Computed values

Pt2AgB [R-3m, #166]
functional: r2SCAN meta-GGA
ε2^inter(0.5 eV): 13
ε2^inter(0.75 eV): 26
ε2^inter(1 eV): 41
ε2^inter(1.25 eV): 30
ε2^inter(1.5 eV): 26
ε2^inter(2 eV): 14

ordered Mg0.4Zn0.6 [Fdd2, #43]
functional: r2SCAN meta-GGA
ε2^inter(0.5 eV): 163
ε2^inter(0.75 eV): 124
ε2^inter(1 eV): 89
ε2^inter(1.25 eV): 54
ε2^inter(1.5 eV): 37
ε2^inter(2 eV): 16

Mg14NiSn [P-6m2]
functional: r2SCAN meta-GGA
ε2^inter(3 eV): 5.3
ε2^inter(5 eV): 1.0

Cu4ScTe4 [I-42m, #121]
functional: r2SCAN meta-GGA
ε2^inter(0.5 eV): 13
ε2^inter(0.75 eV): 3.8
ε2^inter(1 eV): 2.0
ε2^inter(1.25 eV): 1.1
ε2^inter(1.5 eV): 0.72
ε2^inter(2 eV): 0.96

BaZn2AlSi [I4mm, #107]
functional: r2SCAN meta-GGA
ε2^inter(3 eV): 20
ε2^inter(5 eV): 5.5

CaRh2Ga3 [P6/mmm, #191]
functional: r2SCAN meta-GGA
ε2^inter(0.5 eV): 51
ε2^inter(0.75 eV): 43
ε2^inter(1 eV): 35
ε2^inter(1.25 eV): 28
ε2^inter(1.5 eV): 21
ε2^inter(2 eV): 13

GdMn4Al8 [I4/mmm]
functional: r2SCAN meta-GGA
ε2^inter(3 eV): 16
ε2^inter(5 eV): 11

La2RuAgN [P4/mmm]
functional: r2SCAN meta-GGA
ε2^inter(3 eV): 7.6
ε2^inter(5 eV): 7.0

MoCr4Ga [F-43m, #216]
functional: r2SCAN meta-GGA
ε2^inter(3 eV): 26
ε2^inter(5 eV): 14

SrLa3Al8 [R3m, #160]
functional: r2SCAN meta-GGA
ε2^inter(3 eV): 14
ε2^inter(5 eV): 7.4

Ti2Pt2In [P4/mbm, #127]
functional: r2SCAN meta-GGA
ε2^inter(0.5 eV): 28
ε2^inter(0.75 eV): 42
ε2^inter(1 eV): 44
ε2^inter(1.25 eV): 35
ε2^inter(1.5 eV): 31
ε2^inter(2 eV): 26

Y2Ni3RhAs4 [P-4m2]
functional: r2SCAN meta-GGA
ε2^inter(3 eV): 13
ε2^inter(5 eV): 9.1

Rh3Be5 [Cmmm, #65]
functional: r2SCAN meta-GGA
ε2^inter(3 eV): 16
ε2^inter(5 eV): 6.5

Tb3ReB7 [Cmcm, #63]
functional: r2SCAN meta-GGA
ε2^inter(0.5 eV): 25
ε2^inter(0.75 eV): 18
ε2^inter(1 eV): 21
ε2^inter(1.25 eV): 18
ε2^inter(1.5 eV): 14
ε2^inter(2 eV): 13

Sc2ZrIr3 [P4/mmm, #123]
functional: r2SCAN meta-GGA
ε2^inter(0.5 eV): 37
ε2^inter(0.75 eV): 39
ε2^inter(1 eV): 37
ε2^inter(1.25 eV): 32
ε2^inter(1.5 eV): 29
ε2^inter(2 eV): 16

La2Ir3AlSi4 [P-4m2, #115]
functional: r2SCAN meta-GGA
ε2^inter(0.5 eV): 66
ε2^inter(0.75 eV): 40
ε2^inter(1 eV): 25
ε2^inter(1.25 eV): 27
ε2^inter(1.5 eV): 23
ε2^inter(2 eV): 13

AgSn2Te4 [R-3m]
functional: r2SCAN+rVV10
ε2^inter(0.5 eV): 51
ε2^inter(0.75 eV): 27
ε2^inter(1 eV): 16
ε2^inter(1.25 eV): 15
ε2^inter(1.5 eV): 17
ε2^inter(2 eV): 13

Rh3GaB [P6_3/mmc, #194]
functional: r2SCAN meta-GGA
ε2^inter(3 eV): 12
ε2^inter(5 eV): 9.1

BaAg2ZnAl [Imm2, #44]
functional: r2SCAN meta-GGA
ε2^inter(0.5 eV): 47
ε2^inter(0.75 eV): 39
ε2^inter(1 eV): 36
ε2^inter(1.25 eV): 33
ε2^inter(1.5 eV): 29
ε2^inter(2 eV): 12

ordered Ti2Ga2.5Al0.5 [P4/m, #83]
functional: r2SCAN meta-GGA
ε2^inter(0.5 eV): 48
ε2^inter(0.75 eV): 33
ε2^inter(1 eV): 31
ε2^inter(1.25 eV): 28
ε2^inter(1.5 eV): 23
ε2^inter(2 eV): 20

TaNiAu [Imm2, #44]
functional: r2SCAN meta-GGA
ε2^inter(3 eV): 27
ε2^inter(5 eV): 9.4

Y6Au2Zn [Immm]
functional: r2SCAN meta-GGA
ε2^inter(0.5 eV): 67
ε2^inter(0.75 eV): 51
ε2^inter(1 eV): 38
ε2^inter(1.25 eV): 29
ε2^inter(1.5 eV): 24
ε2^inter(2 eV): 16

Y2NbPt4Ge3 [P-4m2, #115]
functional: r2SCAN meta-GGA
ε2^inter(3 eV): 13
ε2^inter(5 eV): 10

Ti2Pt9Cu [P4/mmm, #123]
functional: r2SCAN meta-GGA
ε2^inter(0.5 eV): 33
ε2^inter(0.75 eV): 37
ε2^inter(1 eV): 44
ε2^inter(1.25 eV): 50
ε2^inter(1.5 eV): 43
ε2^inter(2 eV): 41

Nb2Rh3Pt3 [Pmmm, #47]
functional: r2SCAN meta-GGA
ε2^inter(0.5 eV): 38
ε2^inter(0.75 eV): 55
ε2^inter(1 eV): 42
ε2^inter(1.25 eV): 34
ε2^inter(1.5 eV): 36
ε2^inter(2 eV): 40

YIr3B4 [P6_3/m, #176]
functional: r2SCAN meta-GGA
ε2^inter(0.5 eV): 28
ε2^inter(0.75 eV): 20
ε2^inter(1 eV): 13
ε2^inter(1.25 eV): 9.9
ε2^inter(1.5 eV): 12
ε2^inter(2 eV): 19

La2Cu3Ga5 [P-4m2]
functional: r2SCAN meta-GGA
ε2^inter(3 eV): 12
ε2^inter(5 eV): 9.2

Y2Ni4ZnSn3 [P-4m2, #115]
functional: r2SCAN meta-GGA
ε2^inter(0.5 eV): 78
ε2^inter(0.75 eV): 31
ε2^inter(1 eV): 21
ε2^inter(1.25 eV): 16
ε2^inter(1.5 eV): 15
ε2^inter(2 eV): 11

Ca5Pd6In [Immm]
functional: r2SCAN meta-GGA
ε2^inter(0.5 eV): 109
ε2^inter(0.75 eV): 68
ε2^inter(1 eV): 32
ε2^inter(1.25 eV): 19
ε2^inter(1.5 eV): 11
ε2^inter(2 eV): 6.7

TaV5Mo6 [Immm, #71]
functional: r2SCAN meta-GGA
ε2^inter(3 eV): 23
ε2^inter(5 eV): 17

Rh2PdSn4 [C2/m, #12]
functional: r2SCAN meta-GGA
ε2^inter(0.5 eV): 43
ε2^inter(0.75 eV): 37
ε2^inter(1 eV): 30
ε2^inter(1.25 eV): 34
ε2^inter(1.5 eV): 29
ε2^inter(2 eV): 19

ZrNb2C2 [Immm]
functional: r2SCAN meta-GGA
ε2^inter(3 eV): 13
ε2^inter(5 eV): 12